Computed values

Crystal	Symmetry	Case	Theory	Remark	Result
SiC	P63mc	Al on Si's site at the quadruple Shockley stacking fault (4,4) on (0001), 4H polytype, Zhdanov numbers counted towards the Si face, charge -1, relative to its hexagonal site in the bulk on the polar fault's lower-energy side	r2SCAN (VASP)	not checked against measurements; uncertain by about 0.01 eV from the potential step across the fault	site energy at 0.9 Å from the fault center toward the anion face (hexagonal stacking) 0.131 eV; site energy at 1.6 Å from the fault center toward the cation face (cubic stacking) 0.143 eV; E_site (cubic stacking, 3.5 Å from the fault midplane toward the anion face) 0.197 eV; site energy at 4.1 Å from the fault center toward the cation face (cubic stacking) 0.139 eV; E_site (cubic stacking, 13.5 Å from the fault midplane toward the anion face) 0.259 eV
cubic germanium (Ge)	#227	interstitial Pd atom at an intrinsic stacking fault (ISF) on (111), charge state 0, relative to its most stable bulk site	r2SCAN (VASP)	not checked against measurements; the reference site may not be converged	segregation energy at a site with 6 germanium neighbours, 0.0 Å from the fault centre -0.223 eV; segregation energy at a site with 6 germanium neighbours, 1.6 Å from the fault centre -0.047 eV; segregation energy at a site with 6 germanium neighbours, 1.7 Å from the fault centre 0.049 eV; segregation energy at a site with 6 germanium neighbours, 3.1 Å from the fault centre -0.097 eV; segregation energy at a site with 6 germanium neighbours, 11.5 Å from the fault centre 0.008 eV; segregation energy at a site with 6 germanium neighbours, 13.1 Å from the fault centre 0.024 eV